Simulation summary

## low-temperature monoclinic BiPO4
r²SCAN results
κL along a at room temperature (BTE, r2SCAN): 1.68 W m⁻¹ K⁻¹
phonon thermal conductivity along b at room temperature from r²SCAN Boltzmann transport calculations: 1.35 W m⁻¹ K⁻¹
lattice thermal conductivity along [001] at room temperature obtained by solving the BTE with r2SCAN force constants: 1.61 W m⁻¹ K⁻¹
κ-weighted median phonon MFP (r2SCAN, BTE, 300 K): 2.4 nm
directionally averaged lattice thermal conductivity κl at room temperature for a monoisotopic composition (Peierls–Boltzmann equation, r2SCAN): 1.45 W m⁻¹ K⁻¹
4ph scattering rate Γ_4ph normalised by the total rate for heat-carrying modes at room temperature (BTE with r2SCAN force constants): 15.2 %